With MS-B86bl, we obtain for ReW<sub>2</sub>S<sub>3</sub>Se<sub>3</sub> (Cm) a density of states within about 0.2 eV of the Fermi level of 0.514 states/eV per atom.
Calculations on the (11-20) facet of SnC (R-3m) (7.1 Å film) with DFT-PBEsol yield a density of states within about 0.2 eV of the Fermi level of 0.163 states/eV per atom.
With DFT-PBEsol, we obtain for the (110) facet of Al<sub>2</sub>RhIr (Fm-3m) (10.5 Å film) a density of states within about 0.2 eV of the Fermi level of 0.401 states/eV per atom.
Calculations on SnAg<sub>2</sub>BeTe<sub>4</sub> (I-42m) with DFT (r2SCAN) yield a density of states within about 0.2 eV of the Fermi level of 0.097 states/eV per atom.
Calculations on the (110) facet of Sn<sub>6</sub>Au<sub>3</sub>NiPd<sub>2</sub> (C2/m) (4.0 Å film) with hybrid DFT (HSE06) yield a density of states within about 0.2 eV of the Fermi level of 0.348 states/eV per atom.
Calculations on TiCeGe (I4/mmm) with hybrid DFT (HSE06) yield a density of states within about 0.2 eV of the Fermi level of 0.351 states/eV per atom, a spin polarisation near the Fermi level of 47.43 % and a largest spin moment on one atom of 1.211 μB.
Calculations on the (100) facet of Ni<sub>4</sub>La<sub>2</sub>P<sub>3</sub> (I-4m2) (5.9 Å film) with DFT-PBEsol yield a density of states within about 0.2 eV of the Fermi level of 0.673 states/eV per atom.
With DFT-PBEsol, we obtain for the (11-20) facet of PdCeP (P6<sub>3</sub>/mmc) (4.1 Å film) a density of states within about 0.2 eV of the Fermi level of 2.833 states/eV per atom, a spin polarisation near the Fermi level of 90.13 % and a largest spin moment on one atom of 0.786 μB.
With DFT (LDA), we obtain for the (010) facet of Ni<sub>2</sub>Y<sub>3</sub>Si<sub>2</sub> (Immm) (8.1 Å film) a density of states within about 0.2 eV of the Fermi level of 0.959 states/eV per atom.
Calculations on the (010) surface of Zr2TiIr2In3 (Amm2) (12.9 Å film) with DFT-PBEsol yield a density of states within about 0.2 eV of the Fermi level of 0.609 states/eV per atom.
With mBEEF, we obtain for the (10-10) facet of Al<sub>3</sub>RhRu<sub>2</sub> (P-3m1) (14.6 Å film) a density of states within about 0.2 eV of the Fermi level of 0.515 states/eV per atom.
With r2SCAN+SOC, we obtain for the (001) facet of In<sub>2</sub>AuPd<sub>8</sub> (Immm) (12.0 Å film) a density of states within about 0.2 eV of the Fermi level of 0.680 states/eV per atom.
Calculations on the (010) facet of Zn<sub>2</sub>NiSc<sub>3</sub> (Cmmm) (20.6 Å film) with MS-PBEl yield a density of states within about 0.2 eV of the Fermi level of 0.765 states/eV per atom.
With DFT-PBEsol, we obtain for the (101) facet of Ti<sub>4</sub>Zr (I4/m) (10.5 Å film) a density of states within about 0.2 eV of the Fermi level of 1.462 states/eV per atom.
With DFT (r2SCAN), we obtain for the (010) surface of Sr2Ir2Si (C2/c) (9.2 Å film) a density of states within about 0.2 eV of the Fermi level of 0.601 states/eV per atom.
Calculations on the (001) surface of Ir2Pt (Cmcm) (9.6 Å film) with HSE12s yield a density of states within about 0.2 eV of the Fermi level of 0.987 states/eV per atom.
Calculations on a (0001) surface slab of CuAu<sub>3</sub> (about 12 Å thick ({0001} on the underlying hexagonal axes), with Ag for the outermost Au) with hybrid DFT (HSE06) (remark: doubtful) yield a density of states within about 0.2 eV of the Fermi level of 0.421 states/eV per atom.
With hybrid DFT (HSE06), we obtain for the (010) facet of TiZrSiGe (Pm) (5.5 Å film) (remark: doubtful) a density of states within about 0.2 eV of the Fermi level of 0.184 states/eV per atom.
With DFT (LDA), we obtain for CoFeTaTi (F-43m) a density of states within about 0.2 eV of the Fermi level of 1.183 states/eV per atom, a mean Fermi velocity of 2.764 10⁵ m/s, a spin polarisation near the Fermi level of 9.81 % and a largest spin moment on one atom of 0.791 μB.
With r2SCAN+SOC, we obtain for AlGa<sub>3</sub>N<sub>2</sub>P<sub>2</sub> (R3m) a density of states within about 0.2 eV of the Fermi level of 0.060 states/eV per atom.
Calculations on Cu<sub>2</sub>LaF<sub>6</sub> (C2/m) with DFT-PBEsol yield a density of states within about 0.2 eV of the Fermi level of 0.304 states/eV per atom, a spin polarisation near the Fermi level of -100 % and a largest spin moment on one atom of 0.411 μB.
Calculations on the (111) surface of Hf2Rh6C (Fm-3m) (18.3 Å film) with HSE12 yield a density of states within about 0.2 eV of the Fermi level of 0.522 states/eV per atom.
Calculations on Ca<sub>4</sub>Sr<sub>3</sub> (I4/mmm) with r2SCAN+rVV10 yield a density of states within about 0.2 eV of the Fermi level of 1.343 states/eV per atom.
With DFT-PBEsol, we obtain for a (010) surface slab of Au<sub>4</sub>PdSc (about 9 Å thick (on the ordered crystal's own axes), with Zn for the outermost Au) a density of states within about 0.2 eV of the Fermi level of 0.532 states/eV per atom.
With DFT-PBEsol, we obtain for the (100) facet of Fe<sub>2</sub>NaSb<sub>2</sub> (I4/mmm) (3.5 Å film) a density of states within about 0.2 eV of the Fermi level of 0.494 states/eV per atom, a spin polarisation near the Fermi level of -77.37 % and a largest spin moment on one atom of 2.434 μB.
Calculations on RhPd4Zn5 (P4/mmm) with HISS yield a density of states within about 0.2 eV of the Fermi level of 0.205 states/eV per atom.
Calculations on Zr<sub>3</sub>HfN<sub>2</sub> (Amm2) with DFT-PBEsol yield a density of states within about 0.2 eV of the Fermi level of 0.487 states/eV per atom.
Calculations on a (10-10) film of K2AlF6 (about 10 Å thick (on the ordered crystal's own axes), with Na for the outermost K) with DFT-PBEsol yield a density of states within about 0.2 eV of the Fermi level of 1.389 states/eV per atom.
Calculations on the (010) facet of In<sub>5</sub>Au<sub>3</sub>Sb (Imm2) (20.9 Å film) with DFT-PBEsol yield a density of states within about 0.2 eV of the Fermi level of 0.384 states/eV per atom.
With HISS, we obtain for the (010) facet of AuFeLa<sub>3</sub> (C2/m) (5.7 Å film) a density of states within about 0.2 eV of the Fermi level of 0.701 states/eV per atom, a spin polarisation near the Fermi level of -2.09 % and a largest spin moment on one atom of 1.875 μB.
With DFT-PBEsol, we obtain for Ni<sub>3</sub>Co<sub>2</sub> (I4/mmm) a density of states within about 0.2 eV of the Fermi level of 1.022 states/eV per atom, a spin polarisation near the Fermi level of -69.52 %, a shear modulus (Hill average) of 122.7 GPa, a Young's modulus (Hill average) of 313.9 GPa, an elastic constant C11 of 449.6 GPa and an elastic constant C12 of 86.79 GPa. In experiments on Co0.4Ni0.6 (alloy, Fm-3m), the Young's modulus is 199.07 GPa (film, electrodeposited).
With HSEsol, we obtain for the (001) facet of AlNi<sub>5</sub> (Pmmn) (9.9 Å film) a density of states within about 0.2 eV of the Fermi level of 0.323 states/eV per atom, a spin polarisation near the Fermi level of -14.63 % and a largest spin moment on one atom of 0.957 μB.